Calculated properties

## silver lanthanum double molybdate (#82)
B3LYP results
calculated least direct gap: 4.65 eV
density: 5.34 g/cm³

## OsSb2 (Pnnm), temperature: 300
Boltzmann equation in PET-OMAD, on a structure that the potential relaxed and DFT didn't results
mean lattice thermal conductivity at 300 K by the Boltzmann equation in a learned potential: 18.44 W/(m K)
lattice thermal conductivity in its best direction at 300 K by the Boltzmann equation in a learned potential: 21.10 W/(m K)
lattice thermal conductivity in its worst direction at 300 K by the Boltzmann equation in a learned potential: 15.96 W/(m K)
ratio of the best direction's lattice thermal conductivity to the worst's at 300 K by the Boltzmann equation in a learned potential: 1.32
mean lattice thermal conductivity with one isotope of each element at 300 K by the Boltzmann equation in a learned potential: 18.78 W/(m K)
mean width of the phonons, as a share of their frequency, at 300 K by the Boltzmann equation in a learned potential: 0.3 %

## O23 Si12 (#5)
r2SCAN results
electrons' least distance to the next band, among the states near their edge: 0.19 eV
holes' least distance to the next band, among the states near their edge: 1.57 eV
distance from the electrons' edge to the other spin's: 0.00 eV
distance from the holes' edge to the other spin's: 0.00 eV
mean mass of the heavier carrier: 0.95 mₑ
ratio of the heavier carrier's mean mass to the lighter one's: 1.10

## Cs2 Li2 O4 Ti1 (#2)
HSE06 results
energy of formation: -2.29 eV per atom

## 1T-tantalum disulphide (#164)
vdW-DF3-opt2 results
density: 7.15 g/cm³
energy above competing phases: 21 meV/atom
states at Fermi level: 0.50 per eV per atom
lab value: density = 7.1 g/cm³ (1s, pycnometry)

## F3 O4 P1 Sn3 (#146)
at 0 K, r²SCAN results
largest clamped Pockels coefficient r: 6.53 pm/V
largest clamped n³r over the permittivity along the field: 2.18 pm/V
clamped n³r in the best direction: 40.5 pm/V

## vanadium antimonate (#9)
HSE06 results
calculated least direct gap: 2.64 eV

## Au2 Ga1 Li1 (#225), wavelength: 633, thickness: 10
r2SCAN results
least plasma energy over polarisations: 8.43 eV
reflectance at 633 nm: 76 %
plasmonic quality −ε1/ε2 at 633 nm: 1.52
lightness L*: 83
redness a*: 13
yellowness b*: -2

## Nd1 Zn1 (#221)
PET-OMat results
rise of pressure for each kelvin at fixed volume and 300 K by a learned potential: 2.29 MPa/K

## K2 Si1 Te4 (#2)
r²SCAN+rVV10 results
bulk modulus: 14 GPa

## beta-stannous selenide (#63)
r²SCAN+rVV10 results
net moment: 0.00 μB per atom

## Ba1 Cl6 In2 (#148), window: 120 400
PBEsol results
strongest Raman line between 120 and 400 cm⁻¹: 165 cm⁻¹
scattering efficiency of the strongest Raman line between 120 and 400 cm⁻¹: 302.0 10⁻⁹ per cm and steradian
scattering efficiency of all the Raman lines between 120 and 400 cm⁻¹, longitudinal ones aside: 781.6 10⁻⁹ per cm and steradian
share of the strongest Raman line between 120 and 400 cm⁻¹ in the area of all above 50 cm⁻¹, longitudinal ones aside: 29 %
highest vibration at Γ, without the longitudinal shift: 315 cm⁻¹

## γ-tellurium(IV) oxide
a calculation of effective masses (r²SCAN on HSE06's structure, without spin-orbit coupling) results
mean hole mass in r2SCAN: 2.85 mₑ
density-of-states mass of the electrons: 2.02 mₑ
electron mass in the lightest direction: 0.59 mₑ
electron mass in the heaviest direction: 1.11 mₑ
electrons' distance to the next band at their edge: 0.43 eV
density-of-states mass of the holes: 3.42 mₑ

## SrPt2Ga2 (I4/mmm)
r2SCAN results
energy of formation: -0.90 eV per atom

## Pd3Sn2S2 (R-3m)
r2SCAN results
energy of formation: -0.43 eV per atom

## Sn2ClF3 (P213)
r²SCAN+rVV10 results
density: 4.77 g/cm³
energy above competing phases: -19 meV/atom
cohesive energy: 3.98 eV/atom

## Ga1 Os2 V1 (#225)
r²SCAN+rVV10 results
net moment: 0.00 μB per atom

## KLi3TiSe4 (R3m)
r²SCAN+rVV10 results
net moment: 0.00 μB per atom

## Sr3MgTiN4 (Pnna)
r²SCAN with independent particles and HSE06's gap, at long wavelengths results
long-wave birefringence by independent particles: 0.064
long-wave refractive index by independent particles: 2.29

## F1 P1 S2 Tm2 (#11), temperature: 300
Boltzmann equation in PET-OMat, on a structure that the potential relaxed and DFT didn't results
share of the lattice thermal conductivity that is tunnelling between modes at 300 K by the Boltzmann equation in a learned potential: 10 %
share of the heat-carrying phonons' scattering that is by four-phonon collisions at 300 K by the Boltzmann equation in a learned potential: 7 %
free path beyond which half of the heat is carried at 300 K by the Boltzmann equation in a learned potential: 18.8 nm

## As1 Mn1 Ni1 Sb1 (#156)
r2SCAN results
spin polarisation of the current, negative for the minority spin: 0.0 %
lowest plasma frequency of any direction: 3.42 eV
highest plasma frequency of any direction: 4.35 eV
resistivity times mean free path: 15.5 10⁻¹⁶ Ω m²
resistivity times mean free path, along the best axis: 14.0 10⁻¹⁶ Ω m²
resistivity times mean free path, along the worst axis: 20.1 10⁻¹⁶ Ω m²

## Ca1 H1 Si1 (#166)
anisotropic Eliashberg theory in PBEsol results
superconducting temperature by anisotropic Eliashberg theory: 0.0 K

## Ge1 Li2 Po3 (#36)
HSE06 results
net moment: 0.00 μB per atom

## O2 Rb1 Y1 (#194)
Pollmann-Büttner model on r²SCAN+rVV10, with the ions' screening results
binding energy of the direct exciton with the ions' screening: 0.2381 eV
radius of the direct exciton with the ions' screening: 3.8 Å

## SrPt2Ga (R-3m), wavelength: 800, thickness: 10
PBEsol results
yellowness b*: 10
chroma C*: 10
share of sunlight that a flat surface absorbs: 39 %
transmittance of daylight through a film 10 nm thick: 44 %
width of the hyperbolic range of photon energy: 0.25 eV
contrast of the reflectance between polarisations at 800 nm: 22 points

## Ca1 N2 Ta1 (#194)
PBEsol results
net moment: 0.00 μB per atom

## Ge1 Li1 Rh2 (#225)
PBEsol results
phonon-limited resistivity at 300 K along the best direction: 3.44 μΩ cm
ratio of the highest to the lowest resistivity by direction: 1.00
phonon-limited resistivity at 77 K by Ziman's formula: 0.47 μΩ cm
rise of the phonon-limited resistivity with temperature at 300 K: 0.378 % per K
Drude lifetime of the electrons at 300 K: 36.6 fs
plasma energy in PBEsol: 6.23 eV

## K2ZrSe3 (C2/m)
HSE06 results
calculated band gap: 2.33 eV

## Au1 Br1 Te2 (#63)
HSE06 results
calculated band gap: 0.55 eV

## Hf1 I6 Rb2 (#87)
HSE06 results
calculated band gap: 3.16 eV

## Ge2 Lu1 Rh2 (#139)
r2SCAN results
net moment: 0.00 μB per atom

## Cu1 Li1 Mg1 Pd1 (#216)
r2SCAN results
energy of formation: -0.29 eV per atom